Relaxed structures from a DFT study of Si on In's site at the P core of the perfect 60° dislocation in InP (F-43m)

They can include metastable forms and reference structures, such as a clean host or a free molecule. Learned potentials proposed many of the starting structures, and made any amorphous part.

The defect in the dipole's cell (In287P288Si), relaxed in r2SCAN:
576
Lattice="19.6787 -20.5315 -0.9592 23.5939 20.5315 0.4259 0 0 16.707" pbc="T T T"
P 23.919 -3.847 -0.059
In 19.051 -2.972 -0.071
In 26.335 -2.993 -0.054
P 16.706 -3.893 0.035
P 21.71 -7.256 0.123
P 29.089 -7.19 0.138
In 24.118 -6.407 0.091
P 31.574 -3.567 0.098
P 21.51 -17.53 0.209
In 23.965 -16.653 0.202
P 24.135 -14.088 0.223
In 26.583 -13.258 0.23
P 26.642 -10.672 0.192
In 21.78 -9.817 0.199
In 29.078 -9.803 0.218
In 16.918 -6.432 0.201
In 31.518 -6.221 0.196
In 16.805 -16.676 0.269
P 16.949 -14.12 0.335
In 19.345 -13.241 0.261
P 19.379 -10.683 0.259
P 11.517 -0.993 0.263
In 14.626 -9.868 0.394
P 14.563 -7.334 0.402
Si 12.005 -3.22 0.384
In 34.201 -2.89 0.413
P 12.245 -10.721 0.528
In 9.869 -6.651 0.612
P 42.14 -0.46 0.584
In 37.47 0.437 0.62
P 9.98 -4.123 0.727
P 35 -0.41 0.693
P 7.442 -7.306 0.754
P 38.002 2.959 0.77
In 5.367 -2.922 0.921
In 33.445 4.061 0.942
In 35.859 7.292 0.889
P 33.441 6.568 1.003
P 6.047 -0.433 1.13
In 1.316 0.47 1.104
P 31.09 3.172 1.066
In 31.031 10.697 1.104
In 8.565 0.379 1.158
P 9.207 2.889 1.196
In 28.667 7.354 1.179
P 28.635 9.883 1.207
In 11.787 3.62 1.305
P 11.771 6.255 1.263
P 26.316 6.428 1.307
In 14.19 7.208 1.326
P 14.209 9.822 1.26
P 21.489 9.816 1.344
In 16.645 10.674 1.327
In 23.886 10.696 1.309
P 16.729 13.258 1.329
P 23.959 13.254 1.345
In 26.352 14.154 1.294
In 26.446 3.881 1.359
P 19.116 6.393 1.387
In 21.521 7.254 1.373
In 19.175 14.095 1.368
P 19.413 16.658 1.436
P 26.562 16.705 1.39
In 21.869 17.55 1.437
P 14.953 -0.527 1.524
P 16.862 2.96 1.457
P 24.105 2.961 1.472
In 19.269 3.832 1.478
P 22.157 -0.461 1.73
P 29.312 -0.422 1.718
In 17.299 0.423 1.654
In 24.523 0.427 1.717
P 20.263 -3.849 2.041
In 22.651 -2.989 2.004
In 31.42 0.845 2.025
P 27.669 -3.802 2.07
In 15.464 -2.99 2.06
In 30.117 -2.899 2.125
P 25.372 -7.244 2.192
In 20.49 -6.399 2.204
In 27.797 -6.379 2.21
P 17.932 -17.565 2.349
In 20.351 -16.658 2.305
P 20.522 -14.099 2.345
In 22.94 -13.231 2.313
P 22.99 -10.665 2.29
P 30.278 -10.723 2.321
In 25.414 -9.818 2.274
P 18.109 -7.275 2.294
P 32.732 -7.161 2.308
P 13.103 -3.883 2.277
In 15.807 -13.234 2.438
In 18.192 -9.823 2.351
In 13.333 -6.452 2.448
P 15.808 -10.693 2.474
In 35.205 -6.384 2.455
P 35.398 -3.805 2.509
In 11.052 -9.925 2.633
In 37.915 -2.995 2.57
P 11.015 -7.411 2.704
P 38.565 -0.484 2.701
In 41.014 0.435 2.68
In 34.05 0.685 2.822
In 6.303 -6.436 2.864
In 8.85 -3.148 2.871
In 36.95 3.919 2.871
P 6.448 -3.899 2.956
P 34.557 3.167 3.008
P 37.016 6.447 2.962
In 32.259 7.372 3.107
P 2.454 -0.423 3.186
In 4.92 0.474 3.222
P 5.473 3 3.249
In 29.915 4.039 3.166
P 32.221 9.887 3.176
P 9.562 -0.71 3.271
In 7.985 3.795 3.282
P 8.104 6.379 3.283
P 29.871 6.55 3.253
In 10.567 7.191 3.34
In 13.007 10.748 3.334
In 27.453 10.727 3.307
P 13.146 2.857 3.409
P 15.456 6.377 3.433
In 25.116 7.284 3.399
P 17.866 9.816 3.422
P 25.075 9.836 3.389
In 20.286 10.671 3.434
P 27.5 13.268 3.365
In 22.786 14.118 3.441
In 13.592 0.289 3.491
P 27.641 3.011 3.453
In 15.565 3.795 3.515
In 22.896 3.843 3.548
P 22.737 6.399 3.463
In 17.878 7.242 3.467
P 20.371 13.237 3.453
P 23.024 16.675 3.518
In 25.443 17.593 3.49
P 20.516 2.968 3.585
P 25.752 -0.471 3.84
P 18.546 -0.449 3.783
In 20.922 0.427 3.788
In 28.072 0.497 3.769
P 23.917 -3.847 4.117
In 19.005 -2.974 4.093
In 26.333 -2.992 4.123
P 16.642 -3.873 4.181
P 21.706 -7.254 4.301
P 29.089 -7.188 4.316
In 24.115 -6.408 4.269
P 31.574 -3.566 4.275
P 21.513 -17.53 4.387
In 16.806 -16.676 4.448
In 23.969 -16.655 4.382
P 24.136 -14.089 4.402
In 26.584 -13.258 4.409
In 19.346 -13.238 4.44
P 19.377 -10.681 4.437
P 26.643 -10.671 4.37
In 21.778 -9.815 4.377
In 29.079 -9.801 4.397
In 16.895 -6.41 4.369
In 31.519 -6.22 4.373
P 11.442 -0.617 4.428
P 16.95 -14.119 4.516
P 14.522 -7.27 4.54
In 14.61 -9.815 4.553
In 12.056 -3.067 4.564
In 34.202 -2.89 4.591
P 12.246 -10.712 4.706
In 9.822 -6.622 4.809
P 42.144 -0.459 4.762
In 37.471 0.437 4.797
P 7.412 -7.335 4.937
P 9.816 -4.133 4.943
P 35.001 -0.41 4.87
P 38.003 2.959 4.947
In 5.402 -2.934 5.075
In 33.445 4.065 5.118
In 35.86 7.3 5.064
P 31.091 3.174 5.242
P 33.443 6.573 5.179
P 6.052 -0.444 5.309
In 8.574 0.388 5.334
In 1.321 0.469 5.28
In 31.016 10.679 5.282
P 9.215 2.898 5.373
P 11.775 6.261 5.441
In 28.661 7.344 5.356
P 14.211 9.83 5.438
P 28.621 9.87 5.384
In 11.796 3.62 5.472
In 26.444 3.877 5.536
P 26.31 6.423 5.484
In 14.191 7.217 5.505
In 21.524 7.257 5.55
P 21.492 9.818 5.52
In 16.647 10.679 5.505
In 23.889 10.697 5.484
P 16.73 13.262 5.507
P 23.963 13.255 5.519
In 19.177 14.098 5.545
In 26.358 14.153 5.467
P 16.864 2.967 5.633
P 24.103 2.958 5.649
P 19.12 6.396 5.564
P 19.414 16.66 5.614
P 26.585 16.702 5.552
In 21.87 17.551 5.615
P 14.936 -0.537 5.68
In 19.271 3.834 5.656
In 17.277 0.423 5.83
P 22.157 -0.462 5.91
P 29.311 -0.421 5.895
In 24.523 0.425 5.896
P 20.243 -3.845 6.205
P 27.666 -3.802 6.248
In 22.636 -2.992 6.174
In 31.42 0.847 6.201
In 15.499 -2.992 6.29
In 30.115 -2.899 6.303
P 25.37 -7.245 6.37
In 20.476 -6.394 6.377
In 27.795 -6.38 6.388
P 17.933 -17.564 6.528
In 20.352 -16.658 6.482
P 20.522 -14.099 6.523
In 22.941 -13.231 6.491
P 22.989 -10.665 6.468
P 30.279 -10.722 6.499
In 18.183 -9.813 6.524
In 25.414 -9.82 6.453
P 18.092 -7.264 6.461
P 32.733 -7.159 6.486
In 15.801 -13.214 6.606
P 15.793 -10.668 6.634
In 35.206 -6.383 6.633
P 13.213 -3.95 6.644
In 13.355 -6.471 6.671
P 35.4 -3.804 6.687
In 37.918 -2.994 6.748
In 11.047 -9.916 6.809
P 11.017 -7.407 6.873
P 38.568 -0.483 6.878
In 41.018 0.435 6.858
In 6.287 -6.442 7.044
In 34.05 0.686 6.998
In 36.95 3.923 7.047
In 8.79 -3.169 7.07
P 37.015 6.451 7.137
P 6.392 -3.907 7.16
P 34.557 3.169 7.183
In 29.913 4.037 7.343
In 32.258 7.369 7.284
P 2.456 -0.427 7.363
In 4.922 0.462 7.397
P 5.478 2.991 7.425
P 29.869 6.547 7.43
P 32.218 9.883 7.353
P 9.532 -0.731 7.456
In 7.988 3.795 7.458
P 8.106 6.379 7.462
In 10.57 7.191 7.516
In 13.008 10.75 7.513
In 27.447 10.722 7.485
P 27.487 13.26 7.545
In 13.561 0.278 7.636
P 13.142 2.851 7.582
P 27.639 3.008 7.63
P 15.454 6.376 7.609
P 22.735 6.397 7.641
In 17.877 7.24 7.643
In 25.113 7.281 7.577
P 17.866 9.815 7.599
P 25.069 9.831 7.567
In 20.286 10.671 7.61
P 20.372 13.236 7.629
In 22.789 14.117 7.616
In 15.559 3.792 7.689
In 22.896 3.842 7.726
P 23.034 16.674 7.689
In 25.458 17.588 7.656
P 20.516 2.97 7.763
In 28.071 0.495 7.946
P 18.543 -0.452 7.955
P 25.75 -0.472 8.018
In 20.916 0.429 7.964
P 23.904 -3.846 8.291
In 19.04 -2.971 8.291
In 26.324 -2.994 8.298
In 24.108 -6.406 8.443
P 16.694 -3.873 8.401
P 26.643 -10.677 8.548
P 21.697 -7.25 8.474
P 29.09 -7.191 8.493
P 31.574 -3.567 8.451
P 21.515 -17.535 8.563
In 16.803 -16.666 8.621
In 23.972 -16.662 8.557
P 24.138 -14.095 8.578
In 26.587 -13.265 8.589
In 19.341 -13.233 8.613
P 19.369 -10.675 8.61
In 21.772 -9.811 8.551
In 29.079 -9.805 8.576
In 16.901 -6.411 8.556
In 31.518 -6.222 8.551
P 11.423 -0.633 8.597
P 16.943 -14.107 8.686
In 14.617 -9.835 8.745
P 14.54 -7.301 8.753
In 12.071 -3.081 8.795
In 34.202 -2.889 8.768
P 12.244 -10.715 8.879
P 42.148 -0.462 8.939
In 9.823 -6.63 8.977
P 35.001 -0.409 9.046
In 37.471 0.439 8.972
P 7.411 -7.338 9.112
P 9.819 -4.142 9.121
P 38.003 2.961 9.122
In 35.858 7.3 9.24
In 5.367 -2.935 9.271
In 33.445 4.062 9.294
P 31.091 3.171 9.418
P 33.442 6.569 9.356
P 6.045 -0.451 9.493
In 8.568 0.386 9.514
In 1.327 0.463 9.459
In 28.659 7.341 9.532
In 31.013 10.676 9.457
P 9.213 2.894 9.553
In 11.794 3.613 9.645
P 11.775 6.255 9.618
P 14.211 9.827 9.616
P 28.619 9.867 9.561
In 26.348 14.148 9.647
In 26.442 3.875 9.714
P 19.115 6.391 9.74
P 26.308 6.42 9.662
In 14.19 7.213 9.681
In 21.519 7.252 9.727
P 21.488 9.813 9.698
In 16.647 10.677 9.682
In 23.884 10.693 9.662
P 16.731 13.26 9.683
P 23.955 13.25 9.698
In 19.179 14.097 9.721
P 26.558 16.697 9.741
P 14.925 -0.553 9.841
P 16.857 2.959 9.808
P 24.1 2.956 9.827
In 19.264 3.827 9.833
P 19.42 16.659 9.79
In 21.88 17.547 9.789
In 17.264 0.413 9.998
P 22.152 -0.464 10.087
P 29.312 -0.423 10.071
In 24.519 0.423 10.073
P 20.25 -3.846 10.408
P 27.666 -3.803 10.42
In 22.641 -2.992 10.362
In 31.421 0.844 10.377
P 25.368 -7.244 10.542
In 15.492 -3.001 10.48
In 30.115 -2.9 10.477
P 22.987 -10.665 10.638
In 25.412 -9.819 10.625
P 18.096 -7.266 10.648
In 20.48 -6.396 10.559
In 27.794 -6.38 10.562
P 17.931 -17.563 10.698
In 20.351 -16.658 10.654
P 20.52 -14.099 10.693
In 22.938 -13.231 10.662
P 30.279 -10.732 10.678
In 18.184 -9.815 10.705
P 32.732 -7.164 10.663
In 15.802 -13.22 10.789
P 15.797 -10.677 10.827
In 35.205 -6.385 10.809
In 13.353 -6.469 10.86
P 13.207 -3.946 10.904
P 35.4 -3.806 10.862
In 37.918 -2.995 10.922
In 11.048 -9.922 10.982
P 11.018 -7.414 11.045
In 41.015 0.435 11.03
P 38.566 -0.484 11.053
In 6.284 -6.446 11.216
In 8.786 -3.185 11.23
In 34.05 0.685 11.175
In 36.95 3.92 11.223
P 6.387 -3.911 11.342
P 37.015 6.448 11.311
P 34.556 3.168 11.361
P 2.459 -0.429 11.547
In 29.914 4.035 11.519
In 32.258 7.366 11.46
P 32.218 9.879 11.527
P 9.535 -0.749 11.631
In 4.93 0.457 11.584
P 5.475 2.987 11.606
In 7.987 3.777 11.642
P 8.106 6.365 11.643
P 29.869 6.545 11.606
In 10.571 7.177 11.698
P 25.066 9.828 11.744
In 13.006 10.744 11.69
In 27.444 10.718 11.661
P 27.484 13.257 11.722
In 13.557 0.268 11.792
P 13.138 2.841 11.759
P 27.64 3.008 11.806
P 15.451 6.368 11.786
P 22.731 6.392 11.818
In 17.873 7.235 11.82
In 25.109 7.277 11.754
P 17.863 9.811 11.776
In 20.283 10.667 11.788
P 20.369 13.233 11.808
In 22.785 14.115 11.796
In 25.451 17.587 11.847
P 20.507 2.962 11.941
In 15.554 3.784 11.865
In 22.889 3.837 11.903
P 23.028 16.672 11.873
P 18.527 -0.46 12.131
In 20.906 0.42 12.141
In 28.072 0.495 12.122
P 25.752 -0.473 12.194
P 23.92 -3.849 12.468
In 19.014 -2.978 12.483
In 26.335 -2.994 12.475
P 21.707 -7.256 12.65
In 24.115 -6.409 12.62
P 16.654 -3.876 12.614
P 31.574 -3.567 12.627
P 21.51 -17.531 12.738
In 23.966 -16.654 12.73
P 26.641 -10.673 12.721
In 21.777 -9.816 12.727
In 29.078 -9.804 12.749
P 29.089 -7.19 12.668
In 16.902 -6.413 12.74
In 31.518 -6.222 12.726
In 16.805 -16.676 12.796
P 24.134 -14.089 12.751
In 26.582 -13.26 12.759
In 19.345 -13.24 12.788
P 19.377 -10.683 12.785
P 11.422 -0.619 12.776
P 16.948 -14.12 12.861
In 14.615 -9.83 12.932
P 14.535 -7.29 12.948
In 34.202 -2.891 12.943
In 12.041 -3.067 13.028
P 12.247 -10.722 13.052
In 9.822 -6.643 13.144
P 42.14 -0.46 13.113
In 37.471 0.437 13.149
P 35.001 -0.41 13.223
P 7.409 -7.343 13.284
P 9.802 -4.153 13.294
P 38.002 2.959 13.299
In 35.861 7.292 13.415
In 5.383 -2.939 13.46
In 33.445 4.062 13.472
P 33.442 6.57 13.534
In 1.317 0.468 13.632
P 31.09 3.173 13.596
In 31.014 10.671 13.63
P 6.061 -0.456 13.682
In 8.609 0.338 13.716
P 9.209 2.861 13.742
In 28.659 7.34 13.708
P 28.618 9.866 13.737
In 11.785 3.576 13.831
P 11.773 6.229 13.8
P 26.308 6.42 13.838
P 14.208 9.817 13.793
In 23.883 10.691 13.84
In 26.35 14.148 13.824
In 26.443 3.875 13.889
P 19.109 6.381 13.918
In 14.184 7.2 13.86
In 21.514 7.247 13.904
P 21.486 9.809 13.875
In 16.643 10.671 13.859
P 23.956 13.249 13.877
P 16.728 13.256 13.86
In 19.175 14.094 13.899
P 26.57 16.697 13.926
P 14.891 -0.562 14.038
P 16.844 2.939 13.987
P 24.102 2.956 14.002
In 19.254 3.816 14.012
P 19.413 16.657 13.967
In 21.869 17.549 13.967
P 29.312 -0.422 14.248
In 17.25 0.392 14.179
In 24.522 0.424 14.247
P 22.156 -0.465 14.259
In 22.656 -2.991 14.532
P 20.271 -3.853 14.571
P 27.669 -3.803 14.599
In 31.42 0.846 14.554
P 25.371 -7.244 14.721
In 20.49 -6.403 14.734
In 27.796 -6.38 14.739
In 15.448 -2.988 14.701
In 30.118 -2.899 14.655
In 20.35 -16.658 14.832
In 22.938 -13.231 14.841
P 22.989 -10.665 14.817
In 25.413 -9.819 14.803
P 18.11 -7.279 14.818
P 32.731 -7.163 14.838
P 17.931 -17.565 14.877
P 20.521 -14.099 14.872
P 30.277 -10.728 14.851
In 18.193 -9.827 14.88
In 15.806 -13.235 14.962
P 15.807 -10.694 14.996
In 35.203 -6.385 14.985
P 35.397 -3.806 15.039
In 13.347 -6.498 15.065
In 37.914 -2.995 15.1
In 11.05 -9.946 15.156
P 11.016 -7.437 15.208
P 13.106 -3.951 15.214
P 38.565 -0.484 15.231
In 41.014 0.435 15.209
In 6.287 -6.456 15.39
In 8.792 -3.21 15.41
In 34.049 0.684 15.351
In 36.95 3.918 15.401
P 6.399 -3.923 15.537
P 34.557 3.167 15.538
P 37.015 6.446 15.491
In 32.256 7.365 15.638
P 2.448 -0.425 15.719
In 4.909 0.472 15.745
In 29.913 4.036 15.697
P 32.216 9.879 15.705
P 5.47 2.998 15.778
In 7.981 3.793 15.811
P 8.102 6.376 15.813
P 29.868 6.546 15.784
In 27.448 10.718 15.839
P 9.589 -0.813 15.869
In 10.567 7.184 15.864
In 25.113 7.28 15.93
P 25.07 9.83 15.921
In 13.006 10.745 15.864
P 27.487 13.257 15.901
P 13.105 2.77 15.959
P 27.639 3.009 15.983
In 15.533 3.746 16.048
P 15.439 6.338 15.963
P 22.734 6.394 15.995
In 17.863 7.22 15.996
P 17.858 9.799 15.952
In 20.278 10.662 15.964
P 20.367 13.229 15.984
In 22.782 14.114 15.972
P 23.022 16.672 16.048
In 25.442 17.591 16.019
In 13.582 0.206 16.062
P 20.513 2.965 16.116
In 22.894 3.84 16.078
P 18.54 -0.458 16.304
In 20.917 0.425 16.312
In 28.072 0.496 16.299
P 25.752 -0.472 16.37
